{"compound": "amorphous multicomponent oxide with In, Ga and Zn cations in a mole ratio of 1:2:1", "system": "Ga atom (bonded to 5 O; to 4 O without the defect; 2.84 Å from the defect) at interstitial H (charge -1; as a hydroxyl; nearest metals In at 2.6 Å, In at 2.6 Å, Ga at 2.7 Å, Ga at 2.8 Å and Ga at 3.0 Å)", "method": "r²SCAN", "remark": "not checked against measurements; a learned potential made the glass; metals trap two of the electrons, and in HSE06 such forms are almost never as stable as charge +1; includes a lasting rearrangement of the glass; without the cell's charged background, about 0.2 eV higher per unit of positive charge; with the core hole its sign may differ", "Ga 1s binding energy shift in the initial-state approximation, relative to the Ga mean in the pristine film [eV]": 0.06, "initial-state Ga 1s core-level binding energy shift relative to the same atom in the defect-free structure [eV]": 0.11}
{"compound": "180° domain wall of (110) orientation in Zr0.75Hf0.25O2 in its polar orthorhombic Pca2_1 structure", "system": "with the tetragonal pattern kept and the polar layers shifted by half a cell, cations ordered with one Hf in each 12-atom cell", "method": "r2SCAN+rVV10", "mean Zr bond length inside a domain [Å]": 2.160, "mean Hf bond length inside a domain [Å]": 2.144, "average zirconium bond length at the domain wall [Å]": 2.189, "average hafnium bond length at the domain wall [Å]": 2.219, "average Zr bond length at the saddle point of domain-wall motion [Å]": 2.178, "average Hf bond length at the saddle point of domain-wall motion [Å]": 2.169}
{"compound": "diamond-cubic Ge", "space_group": "Fd-3m", "system": "As on Ge's site next to C on Ge's site, net spin 1 μB at charge 0 and 0 μB at charge -1", "method": "HISS", "remark": "the pair isn't bound at some charges; from an extrapolated curve; such barriers missed their lab check, and real ones can be far lower", "ΔE_b for hole capture, q = -1 (classical, from potential energy curves along the configuration coordinate) [eV]": 1.15}
{"compound": "zinc-blende ZnS", "space_group": "F-43m, cubic", "system": "chlorine interstitial (Cl_{i})", "method": "HSE", "Cl–S nearest-neighbour bond length for charge +1 [Å]": 2.09, "Cl–Zn nearest-neighbour bond length for charge -1 [Å]": 2.34}
{"compound": "•Si≡O_3 centre near the Si(001)/SiO2 interface (model 3)", "system": "3.6 Å into the amorphous SiO2 from interface 2, total charge 0, reaction: Si• + HCl → Si-Cl + H", "method": "r2SCAN+rVV10", "remark": "one path at one site in one model; not checked against measurements", "ΔE_rxn (separated reactants → separated products) [eV]": -0.61}
{"compound": "Mo(110) (clean surface)", "system": "N atom (in C8H20N2Si; bonded to 2 C and Si, and to Mo of the surface) of reacted SiH2(NEt2)2 (split into C8H21N2Si (on Mo) and H (on Mo)), adsorbate coverage of 0.65 per nm²", "method": "r2SCAN ΔSCF on r2SCAN+rVV10 geometries", "remark": "not checked against measurements; other products may be lower", "core-level N 1s binding-energy shift (relative to N bonded to 2 C and Si in gaseous SiH2(NEt2)2, after adding the adsorbate-free surface's work function) [eV]": -0.16, "initial-state part of the N 1s shift (relative to N bonded to 2 C and Si in gaseous SiH2(NEt2)2, after adding the adsorbate-free surface's work function) [eV]": 2.60, "final-state (screening) part of the N 1s shift (relative to N bonded to 2 C and Si in gaseous SiH2(NEt2)2, after adding the adsorbate-free surface's work function) [eV]": -2.76}
{"compound": "ordered Hf0.5Zr0.5O2", "space_group": "Pc, monoclinic", "system": "complex of magnesium on the hafnium site and nitrogen on the oxygen site (Mg_{Hf}–N_{O}), polar orthorhombic phase, Hf and Zr in alternate (001) planes, charge +3, at a 3-fold site of O, C1 symmetry, local vibrational mode: the 2nd highest of 3, an asymmetric O-N-O stretch", "method": "r²SCAN", "remark": "its lab check passed, but had no case like this", "isotopic shift in harmonic frequency on replacing the defect's ¹⁴N with ¹⁵N [1/cm]": -26.1}
{"compound": "an O dangling bond (backed by two Hf) near the interface of amorphous HfO2 on monolayer WS2", "system": "1.5 Å into the amorphous HfO2 from interface 2", "method": "TASK", "remark": "one site in one model; one charge is only metastable; the same calculation in HSE06 missed its lab check", "trap level E_t(+1/0) measured from E_V of the WS2 monolayer [eV]": -0.25, "trap level E_t(+1/-1) measured from E_V of the WS2 monolayer [eV]": -0.24, "trap level E_t(0/-1) measured from E_V of the WS2 monolayer [eV]": -0.22}
{"compound": "Ga-Zn-O in the amorphous phase (Ga:Zn at. ratio 2:1)", "system": "Ga atom (bonded to 5 O; to 4 O without the defect; 3.13 Å from the defect) at an O vacancy (charge +2; the missing O was bonded to 2 Ga and 1 Zn; nearest metals Ga at 2.3 Å, Zn at 2.3 Å, Ga at 2.4 Å, Ga at 3.1 Å and Ga at 3.4 Å)", "method": "r²SCAN", "remark": "not checked against measurements; a learned potential made the glass; without the cell's charged background, about 0.2 eV higher per unit of positive charge; with the core hole its sign may differ", "Ga 1s binding energy shift in the initial-state approximation, relative to the Ga mean in the pristine film [eV]": 0.64, "initial-state Ga 1s core-level binding energy shift relative to the same atom in the defect-free structure [eV]": 0.56}
{"compound": "the aqueous cleavage of the Si-Si bond of SiH2F-SiH3 (a cluster model of silicon) by OH⁻ with N(CH3)4⁺", "system": "3 further explicit waters, etchant at 1 mol/L, its parts already together, associative path", "method": "PBE0-D3(BJ)/SMD//B3LYP-D4", "remark": "this method missed its lab check; no saddle was found, so a constrained structure stands in for it; in ωB97M-V/SMD it lies below a neighboring minimum, so is no barrier from that side", "ΔG_TS1 relative to the sum of the isolated reactants (Si–O bond making, T = 25 °C) [kJ mol⁻¹]": 24.5}
{"compound": "GaN(0001) with 3 F per 4 outermost Ga atoms", "system": "top Ga atom (originally bonded to 3 N and 3 F) carrying 3 NMe2 (the surface has 3 F fewer), in-plane supercell area: 1.40 nm2", "method": "r2SCAN+rVV10", "remark": "a state may be metastable; includes a rearrangement of the surface; the polar slab has an unscreened field", "q_Bader(Ga) [e]": 1.78, "sum of the Bader charges of the ligands [e]": -1.33, "outward movement of the Ga atom [Å]": 2.49, "residual coordination number of the Ga atom to the surface": 0}
{"compound": "otherwise adsorbate-free Si(001)(2×1)", "system": "band of the symmetric Si-H stretch of SiH2 bonded to two Ge (one mode per cell) at the reacting site before the step SiH2* → SiH* + H* (bridging neighbouring atoms of two dimers in one row (Ge and Ge)), slab model with a cell area of 2.4 nm²", "method": "GGA-PBEsol", "remark": "not checked against measurements", "integrated IR absorption intensity per cell, polarised along the surface normal [km/mol]": 31}
{"compound": "wurtzite aluminum nitride", "space_group": "P6_3mc, hexagonal", "system": "complex of boron on the aluminum site and calcium on the aluminum site (B_{Al}–Ca_{Al}), charge +1, spin 1, about C1 symmetry, nucleus: Al with 4 N at 1.83 to 1.91 Å, 1.91 Å from the atom with the most spin", "method": "r2SCAN on HSE06 geometries", "²⁷Al quadrupolar coupling constant [MHz]": 6.05, "site spin magnetisation (Voronoi-cell integration) [electrons]": -0.003}
{"compound": "amorphous multicomponent oxide with In, Ga and Zn cations in a mole ratio of 2:3:1", "system": "In atom (bonded to 5 O; 3.21 Å from the defect) at an O vacancy holding two H (charge 0; as two H on metals; the missing O was bonded to 1 In and 2 Ga; nearest metals Ga at 2.0 Å, In at 2.1 Å, Ga at 2.5 Å, In at 3.0 Å and Ga at 3.4 Å)", "method": "r²SCAN", "remark": "not checked against measurements; a learned potential made the glass; with the core hole its sign may differ", "In 1s binding energy shift in the initial-state approximation, relative to the In mean in the pristine film [eV]": 0.20, "initial-state In 1s core-level binding energy shift relative to the same atom in the defect-free structure [eV]": 0.01}
{"compound": "tetragonal STO", "space_group": "I4/mcm, tetragonal", "system": "cobalt on the titanium site (Co_{Ti}), charge -2, spin 3/2, about Ci symmetry, nucleus: Ti with 6 O at 1.81 to 2.05 Å, 3.86 Å from the atom with the most spin, mean of 4 alike", "method": "r2SCAN on HSE06 geometries", "remark": "not checked against measurements; some of the distortion may be the host's own", "nuclear quadrupole coupling constant C_Q of ⁴⁷Ti [MHz]": -18.4}
{"compound": "amorphous-phase In2O3", "system": "In atom (bonded to 6 O; 3.95 Å from the defect) at an O vacancy with one H 2.5 Å away (charge -1; as H on metal; the missing O was bonded to 3 In; the metals nearest to the vacant site are In at 1.7 Å, In at 2.0 Å, In at 2.5 Å, In at 3.3 Å and In at 4.0 Å)", "method": "LAK on r2SCAN geometries", "remark": "such values missed their lab check, which had only other elements; a learned potential made the glass; it may ionize in a larger cell; metals trap two of the electrons, and in HSE06 such forms are almost never as stable as charge +1", "C_Q(¹¹⁵In) [MHz]": -179}
{"compound": "the gas-phase dissociative electron attachment e⁻ + GaCl2(iPr-amd) → GaCl2⁻ + iPr-amd", "system": "iPr-amd: N,N'-diisopropylacetamidinato", "method": "B2GP-PLYP-D3(BJ)//ωB97X-D3(BJ)", "remark": "not checked against measurements", "thermodynamic energy threshold E_thr at 0 K [eV]": 1.49}
{"compound": "OH-terminated m-HfO2(001) (7.6 bridging OH nm⁻²)", "system": "surface Hf atom (bonded to 6 O, and to O of the adsorbate; 1.1 Å below the adsorbate-free surface's top heavy atom) beside intact adsorbed MeOH, adsorbate coverage of 0.95 per nm²", "method": "r2SCAN ΔSCF on r2SCAN+rVV10 geometries", "remark": "its lab check passed, but had no case like this; its calibration, in a metal, may not carry over; less sure for a transition metal in a compound", "Hf 4f7/2 binding energy (referenced to the vacuum level of the adsorbate-free surface, calibrated to one measured line) [eV]": 21.45}
{"compound": "amorphous multicomponent oxide with In, Ga and Zn cations in a mole ratio of 5:1:6", "system": "O atom (bonded to 3 In and 1 Ga; 2.61 Å from the defect) at an O vacancy holding one H (charge -1; as H on metal; the missing O was bonded to 2 In and 1 Ga; nearest metals Ga at 1.6 Å, In at 1.7 Å, In at 2.4 Å, Zn at 3.3 Å and Zn at 3.7 Å)", "method": "r²SCAN", "remark": "such values missed their lab check; a learned potential made the glass; it may ionize in a larger cell; metals trap two of the electrons, and in HSE06 such forms are almost never as stable as charge +1", "¹⁷O C_Q [MHz]": -3.53, "quadrupolar asymmetry": 0.78}
{"compound": "SiH4 adsorbed on Si-terminated C54-TiSi2(111) precovered with 3.9 (Cp) per nm²", "system": "periodic surface cell of 1.82 square nanometres", "method": "optB88-vdW//rev-vdW-DF2", "remark": "the same calculation in rev-vdW-DF2 missed its lab check on clean surfaces; the layer has a lower arrangement that the search missed", "adsorption energy E_ads (negative = bound) [eV]": -0.35}
{"compound": "HfSSe-on-GaSe bilayer, AbbA CaB stacked, with the HfSSe layer ordered S-Hf-Se upward", "system": "site order bottom to top, uppercase = anion, coherently strained layers", "method": "r2SCAN+rVV10", "remark": "not checked against measurements", "valence band maximum with respect to the top-side vacuum level, at 0.17 of the Γ→K distance [eV]": -6.060, "VBM weight on layer 1 from the bottom [%]": 88, "VBM weight on layer 2 from the bottom [%]": 12, "CBM at M vs. vacuum (top surface) [eV]": -5.010, "contribution of layer 1 from the bottom to the conduction band minimum [%]": 1, "contribution of layer 2 from the bottom to the conduction band minimum [%]": 99}
{"compound": "shorted capacitor of tetragonal (P42/nmc) Hf0.5Zr0.5O2 (100) between O-ended IrO2(100) electrodes", "system": "8 cation planes thick, ordered alloy, clamped to the polar phase's lattice, pseudocubic indices, fourfold axis in the plane along the polar phase's long axis, rutile IrO2 strained to fit the film, abrupt single-domain model", "method": "RPBE on r2SCAN+rVV10 geometries", "remark": "the same calculation in HSE06 missed its lab check; an electrode reconstructed", "two-interface average electron barrier Φ_e [eV]": 2.30, "hole injection barrier averaged over the top and bottom electrodes [eV]": 1.93}
{"compound": "reaction Ru(EtCp)2(g) + 1/2 [Al(N(CH3)2)3]2(g) → RuAl(s) + 2 cyclo[C(CHCH3)CHCHCHCH](g) + 3 CH3NCH2(g) + 5/2 H2(g)", "method": "ωB97M(2) with measured sublimation enthalpies and rev-vdW-DF2's formation energy of the solid", "remark": "the same calculation in ωB97M-V missed its lab check", "enthalpy of reaction at 298 K [eV]": 7.24}
{"compound": "bare (0001) face of Ru", "system": "one impact of a neutral 75 eV Ar atom, normal incidence, aimed at a point 0.1 Å from the middle of the widest gap between the top atoms, trajectory passing 1.46 Å and 1.58 Å from two topmost Ru atoms, slab at 0 K", "method": "r²SCAN", "remark": "not checked against measurements; a longer run might end differently; not converged with the k-mesh; one trajectory, not a mean", "E(relaxed slab) + E(departed species at rest) − E(initial slab) − E(free projectile) [eV]": 3.58}
{"compound": "In-Ga-O in the amorphous phase (In:Ga at. ratio 1:2)", "system": "Ga atom (bonded to 4 O; 3.43 Å from the defect) at an O vacancy (charge 0; the missing O was bonded to 3 Ga; nearest metals Ga at 1.6 Å, Ga at 2.0 Å, Ga at 2.1 Å, In at 3.3 Å and Ga at 3.4 Å)", "method": "r²SCAN", "remark": "not checked against measurements; a learned potential made the glass; includes a lasting rearrangement of the glass; with the core hole its sign may differ", "Ga 1s binding energy shift in the initial-state approximation, relative to the Ga mean in the pristine film [eV]": 0.09, "initial-state Ga 1s core-level binding energy shift relative to the same atom in the defect-free structure [eV]": -0.07}
{"compound": "hydroxylated α-cristobalite SiO2(101) (single silanols, 4.9 OH/nm²)", "system": "band of the antisymmetric N-C stretch of CH2 bonded to C and N (mixed with the rock of CH3 bonded to C; rock of CH2 bonded to C and N; one mode per cell) at the reacting site after the step O-SiMe3* + SiH2(NEt2)2 → O-SiH2(NEt2)* + SiMe3(NEt2) (earlier: SiMe3(NMe2) binds at O-H and loses NMe2 as HNMe2), slab model with a cell area of 1.6 nm²", "method": "rev-vdW-DF2", "remark": "such values missed their lab check in r2SCAN+rVV10; the product may have lower forms", "harmonic normal-mode frequency [1/cm]": 1143}
{"compound": "rutile tin dioxide", "space_group": "P4_2/mnm, tetragonal", "system": "complex of aluminum on the tin site and niobium on the tin site (Al_{Sn}–Nb_{Sn}), charge +1, spin 1/2, about Cs symmetry, nucleus: O with 1 Al at 1.93 Å and 2 Sn at 2.10 Å, 2.69 Å from the atom with the most spin, mean of 2 alike", "method": "HSE", "¹⁷O hyperfine coupling (A_xx + A_yy + A_zz)/3 [MHz]": -7.14, "¹⁷O anisotropic HFCC A_aniso (A∥ = A_iso + 2A_aniso) [MHz]": -7.81, "¹⁷O quadrupolar coupling constant C_Q [MHz]": 5.99, "η_EFG": 0.08, "site spin magnetisation (Voronoi-cell integration) [electrons]": 0.043, "PAW-sphere s spin population of the atom [electrons]": 0.001}
{"compound": "the reaction Pt(cyclo[CCHCHCHCH])(CH3)3* → Pt(CH3)3* + cyclo[CCHCHCHCH]* on Pt(111)", "method": "harmonic transition-state theory on r2SCAN+rVV10//rev-vdW-DF2", "remark": "the same calculation in rev-vdW-DF2 missed its lab check on barriers; an adsorbate's ring lies on the surface, and has nearly left its metal; a pose with a barely broken bond is lower; the saddle has no imaginary mode on a rigid slab", "lg(k_fwd/s⁻¹) at 200 °C": 9.1, "lg(k_fwd/s⁻¹) at 300 °C": 9.8, "lg(k_fwd/s⁻¹) at 400 °C": 10.4}
{"compound": "amorphous In-Ga-Zn oxide (In:Ga:Zn = 1:4:1)", "system": "10 non-hydroxyl O atoms (those within 4 Å of the defect) at interstitial H (charge -1; as a hydroxyl; nearest metals Zn at 2.4 Å, Ga at 2.5 Å, Zn at 2.6 Å, Ga at 2.6 Å and In at 3.1 Å)", "method": "r²SCAN", "remark": "not checked against measurements; a learned potential made the glass; metals trap two of the electrons, and in HSE06 such forms are almost never as stable as charge +1; includes a lasting rearrangement of the glass; without the cell's charged background, about 0.2 eV higher per unit of positive charge", "initial-state ⟨E_B(defect) − E_B(no defect)⟩ for the O 1s level of the same atoms [eV]": 0.00}
{"compound": "Ru occupying Ni sites at the coincidence-lattice interface of NiAl(110) against Ta-terminated TaN(0001) (WC structure)", "system": "areal solute density 1/1.51 nm⁻², commensurate 13:20 surface cells, θ = 16.1°, ε(TaN) = 1.5%, -0.6%", "method": "RPBE", "remark": "not checked against measurements; an idealized interface, with no sites tried inside the TaN", "energy of the solute at its most stable segregation site minus that on a substitutional site in bulk NiAl [eV]": -0.17}
{"compound": "bare anatase TiO2(101)", "system": "Cl atom (bonded to Al) of intact adsorbed AlCl3, coverage 0.86 per nm²", "method": "r2SCAN+rVV10", "d_Cl-Al [Å]": 2.09, "height z (z = 0 at the top heavy atom of the adsorbate-free surface) [Å]": 3.1}
{"compound": "reaction Rh(C2H4)2(Cp)* → Rh(C2H4)(Cp)* + C2H4* on Rh(211) precovered with 1.7 (Cp) per nm²", "system": "periodic surface cell of 1.78 square nanometres", "method": "harmonic transition-state theory on r2SCAN+rVV10//rev-vdW-DF2", "remark": "the same calculation in rev-vdW-DF2 missed its lab check on clean surfaces' barriers; the layer rearranges into a higher form than its reference, and a lower one may exist; the search may have missed a lower arrangement of the layer; the slab's lower magnetic state isn't used; may be too fast, as any rise to the separated fragments isn't counted", "log₁₀ of the reaction probability per gas-surface collision at 300 °C, without blocking by the layer": 0.0}